Computed values

formula  case  theory  remark  result
perovskite-type CaTiO<sub>3</sub> in which tantalum replaces 1 of the titanium atoms and nitrogen replaces 1 of the oxygen atoms in 8 formula units  lowest-energy configuration found, zero stress, space group P1  r²SCAN+rVV10  not checked against measurements  mean bond length of Ca 2.466 Å; shortest bond of Ca 2.318 Å; effective coordination number of Ca 7.6; largest displacement of Ca from its ideal site 0.29 Å; mean bond length of Ti 1.957 Å; shortest bond of Ti 1.896 Å
4-layer hexagonal (4H) form of CaZrO<sub>3</sub>  P31c phase, no external stress  r²SCAN+rVV10  not checked against measurements; the 4H hexagonal cell's phonons weren't tested  mean bond length of Ca 2.367 Å; effective coordination number of Ca 5.3; mean bond length of Zr 2.101 Å; effective coordination number of Zr 5.8